Computed values

P4mm BaTiO3(001) ferroelectric capacitor with SrO-terminated SrRuO3(001) top and bottom electrodes in short circuit, 9 cation planes thick, ending in TiO2, cubic perovskite SrRuO3 strained to fit the film, abrupt single-domain model, polarity named as it started, at the interface that the polarization points toward; r²SCAN+rVV10 (remark: not checked against measurements; the film lost most of its polarization as it relaxed); interlayer spacing between the last cation layer of the film and the first electrode layer: 1.90 angstrom; out-of-plane buckling of the electrode's atomic layer adjacent to the film: 0.01 angstrom; Bader charge per unit area of the electrode half nearer the interface: 1.23 e/nm²; mean O Bader charge (outermost O sites of the film): -1.31 e; z(outermost O) − z(outermost cations) in the film (z pointing outward): 0.02 angstrom
wurtzite Al0.67Sc0.33N(0001) film sandwiched between two Al(111) electrodes under short-circuit boundary conditions, 8 cation planes thick, ordered alloy with zigzag chains of the rarer cation, fcc Al strained to fit the film, abrupt single-domain model, with 1/3 F added for each outermost cation at its top interface, polarized away from the top interface, at the interface that the polarization points toward; r²SCAN+rVV10 (remark: not checked against measurements; an electrode reconstructed); interlayer spacing between the last cation layer of the film and the first electrode layer: 2.72 angstrom; out-of-plane buckling of the electrode's atomic layer adjacent to the film: 0.04 angstrom; Bader charge per unit area of the electrode half nearer the interface: -2.79 e/nm²; mean N Bader charge (outermost N sites of the film): -2.24 e; z(outermost N) − z(outermost cations) in the film (z pointing outward): -0.50 angstrom
t-KNbO3(001) (space group P4mm) between Co-terminated CoAl(001) electrodes in short circuit, 17 cation planes thick, ending in NbO2, CsCl-type CoAl strained to fit the film, abrupt single-domain model, at the interface that the polarization points away from; r²SCAN+rVV10 (remark: not checked against measurements); interlayer spacing between the last cation layer of the film and the first electrode layer: 1.92 angstrom; out-of-plane buckling of the electrode's atomic layer adjacent to the film: 0.00 angstrom; Bader charge per unit area of the electrode half nearer the interface: 0.74 e/nm²; mean O Bader charge (outermost O sites of the film): -1.19 e; z(outermost O) − z(outermost cations) in the film (z pointing outward): 0.03 angstrom
a shorted capacitor of tetragonal (P4mm) KNbO3 (001) between Ir-ended IrAl(001) electrodes, 17 cation planes thick, ending in NbO2, CsCl-type IrAl strained to fit the film, abrupt single-domain model, at the interface that the polarization points away from; r²SCAN+rVV10 (remark: not checked against measurements; the electrode is strained by up to 6.1%); interlayer spacing between the last cation layer of the film and the first electrode layer: 2.12 angstrom; out-of-plane buckling of the electrode's atomic layer adjacent to the film: 0.00 angstrom; Bader charge per unit area of the electrode half nearer the interface: 0.13 e/nm²; mean O Bader charge (outermost O sites of the film): -1.15 e; z(outermost O) − z(outermost cations) in the film (z pointing outward): 0.01 angstrom
wurtzite AlN(0001) film sandwiched between two Ni(111) electrodes under short-circuit boundary conditions, 8 cation planes thick, fcc Ni strained to fit the film, abrupt single-domain model, at the interface that the polarization points away from; r²SCAN+rVV10 (remark: not checked against measurements); interlayer spacing between the last cation layer of the film and the first electrode layer: 2.45 angstrom; out-of-plane buckling of the electrode's atomic layer adjacent to the film: 0.14 angstrom; Bader charge per unit area of the electrode half nearer the interface: 3.04 e/nm²; mean magnetic moment in the electrode's first plane: 0.76 μB; mean N Bader charge (outermost N sites of the film): -2.09 e; z(outermost N) − z(outermost cations) in the film (z pointing outward): 0.62 angstrom
P4mm PbZr0.5Ti0.5O3(001) ferroelectric capacitor with SrO-terminated SrIrO3(001) top and bottom electrodes in short circuit, 17 cation planes thick, ending in (Zr,Ti)O2, ordered alloy, cubic perovskite SrIrO3 strained to fit the film, abrupt single-domain model, at the interface that the polarization points toward; r²SCAN+rVV10 (remark: not checked against measurements); interlayer spacing between the last cation layer of the film and the first electrode layer: 2.04 angstrom; out-of-plane buckling of the electrode's atomic layer adjacent to the film: 0.38 angstrom; Bader charge per unit area of the electrode half nearer the interface: -0.49 e/nm²; mean O Bader charge (outermost O sites of the film): -1.32 e; z(outermost O) − z(outermost cations) in the film (z pointing outward): -0.25 angstrom
a shorted capacitor of polar (Pca21) Hf0.5Zr0.5O2 (111) between Ru(0001) electrodes, 6 cation planes thick, ordered alloy, hcp Ru strained to fit the film, abrupt single-domain model, polarization counted from cubic fluorite, with 1/2 O added and 1/2 H added for each outermost cation at its top interface, polarized away from the top interface, at the interface that the polarization points toward; r²SCAN+rVV10 (remark: not checked against measurements); interlayer spacing between the last cation layer of the film and the first electrode layer: 2.82 angstrom; out-of-plane buckling of the electrode's atomic layer adjacent to the film: 0.17 angstrom; Bader charge per unit area of the electrode half nearer the interface: -0.61 e/nm²; mean O Bader charge (outermost O sites of the film): -1.27 e; z(outermost O) − z(outermost cations) in the film (z pointing outward): 0.81 angstrom
a shorted capacitor of polar (Pca21) Hf0.5Zr0.5O2 (001) between Mo(110) electrodes, 8 cation planes thick, ordered alloy, at -2% biaxial strain, bcc Mo strained to fit the film, abrupt single-domain model, polarization counted from cubic fluorite, at the interface that the polarization points toward; r²SCAN+rVV10 (remark: not checked against measurements); interlayer spacing between the last cation layer of the film and the first electrode layer: 2.59 angstrom; out-of-plane buckling of the electrode's atomic layer adjacent to the film: 0.36 angstrom; Bader charge per unit area of the electrode half nearer the interface: -0.23 e/nm²; mean O Bader charge (outermost O sites of the film): -1.26 e; z(outermost O) − z(outermost cations) in the film (z pointing outward): 0.90 angstrom